Calculations on a Ni substitutional on Ca in monoclinic monocalcium aluminate (No. 11) (1 in every 4 substituted) with TM (remark: doubtful) yield a calculated widest gap near the Fermi level of 1.993 eV.
With HSE06 hybrid DFT, we obtain for Ba2LaTaO6 (R-3) a calculated widest gap near the Fermi level of 5.162 eV and a calculated gap between filled and empty levels of 5.162 eV.
With r2SCAN50, we obtain for SC16 gallium arsenide a calculated widest gap near the Fermi level of 1.877 eV and a calculated gap between filled and empty levels of 1.877 eV. When GaAs (phase not stated) is measured, the band gap is 1.43 eV (low-temperature grown).
With HSE06 hybrid DFT, we obtain for a Pd substitutional on vanadium in orthorhombic indium vanadate (1 in every 6 substituted) a calculated widest gap near the Fermi level of 1.937 eV, a calculated gap between filled and empty levels of 1.937 eV, a net spin moment of the cell of 1 μB and a largest spin moment on one atom of 0.387 μB.
With HSE06 hybrid DFT, we obtain for BaYCuSe3 (Cmcm) a calculated widest gap near the Fermi level of 1.836 eV and a calculated gap between filled and empty levels of 1.836 eV.
With HSEsol, we obtain for a P substitutional on vanadium in alpha-vanadium(V) oxide (1 in every 8 substituted) (remark: doubtful: the cell isn't fully relaxed) a calculated widest gap near the Fermi level of 3.171 eV and a calculated gap between filled and empty levels of 3.171 eV. Measurements on undoped V2O5 (Pmmn) find a band gap of 2.34 eV.
With r2SCAN meta-GGA, we obtain for an Al substitutional on Ti in trigonal zinc hexafluorotitanate (No. 163) (1 in every 6 substituted) a calculated widest gap near the Fermi level of 4.434 eV and a calculated gap between filled and empty levels of 0.000 eV.
Calculations on trigonal MgPbSnSe3 (No. 156) with GW (G₀W₀@r2SCAN) yield a calculated widest gap near the Fermi level of 0.324 eV and a calculated gap between filled and empty levels of 0.324 eV.